DFT results

Lu3AsS2 (P-3m1); DFT (PBEsol); product of resistivity and electron mean free path in the ab plane 13.52 10⁻¹⁶ Ω m²; ρλ along the c-axis 18.11 10⁻¹⁶ Ω m²; Hill-averaged Poisson ratio 0.256; longitudinal acoustic velocity (polycrystalline average) 4.399 km/s; transverse elastic wave velocity in the polycrystal 2.518 km/s; Debye temperature ΘD from the average sound velocity 307.8 K
MoWCdSrO8 (I-4); hybrid DFT (HSE06); formation energy -2.2 eV/atom
NiCuY2 (P4/mmm); rev-vdW-DF2; calculated band gap 0.0 eV
Ga2Ni8NbTi (P-1); DFT (PBEsol); Voigt–Reuss–Hill shear modulus 68.66 GPa; VRH-averaged elastic modulus E 184.9 GPa; highest zone-center phonon frequency of the computed cell 330.5 1/cm; excess enthalpy over a mechanical mixture of C2/m TiNi4Ga and C2/m NbNi4Ga -0.479 meV per atom; Hill-averaged Poisson ratio 0.347; longitudinal acoustic velocity (polycrystalline average) 5.771 km/s